Computed values

When BaCaPtAl (R3m, No. 160) is calculated with PET-MAD-S 1.6 (machine-learned potential), the elastic stiffness constant C44 is 12.49 GPa and the isotropic Poisson ratio (VRH) is 0.301.

When the (110) CsFe₂Se₃ surface (Cmcm, No. 63) (14.8 Å thin film) is calculated with DFT-PBEsol, the work function is 3.30 eV.

We ran WC on the (001) Rh₂Ni₃ surface (Immm, No. 71) (12.8 Å thin film) and found that its work function is 4.46 eV.

We ran r2SCAN+rVV10 on a neutral platinum-on-cobalt antisite defect in NbCo₄Pt (F4̄3m, No. 216) (periodic cell with 24 atoms) and found that its mean density of states in a window of roughly ±0.4 eV centred on E_F is 0.946 states/eV per atom, its spin polarization ratio near the Fermi energy is -57.94 %, its net spin magnetisation per cell is 24.17 μB and its largest single-site spin moment (m_max) is 1.856 μB.

When thallium substituting for cadmium in CdCN₂ (R3̄m, No. 166) (substituted fraction x = 1/8) is calculated with rev-vdW-DF2, the theoretical widest band gap in the vicinity of the Fermi level is 1.526 eV and the theoretical E_gap (HOMO-LUMO) is 0.000 eV.

When the (110) BaVS₃ surface (C222₁, No. 20) (5.7 Å thin film) is calculated with PBEsol+DMFT, the largest persistent d-electron local moment in the paramagnet is 0.901 μB and the largest instantaneous d-shell magnetic moment is 1.842 μB.

When the (100) surface of CaRuAsF (P4/nmm) (6.0 Å film) is calculated with vdW-DF, the work function is 3.51 eV.

When stannite Cu₂HgSnS₄ is calculated with TM, the theoretical E_gap (HOMO-LUMO) is 0.000 eV.